Simulation summary

We ran rev-vdW-DF2 on NbTiN2 (11-20) (P-6m2) (8.9 Å film) and found that its electronic DOS in a window of about ±0.2 eV centered on the Fermi energy is 0.672 states/eV per atom.
When NbTiGe4 (F222) is calculated with DFT-PBE, the electronic DOS in a window of about ±0.2 eV centered on the Fermi energy is 0.363 states/eV per atom.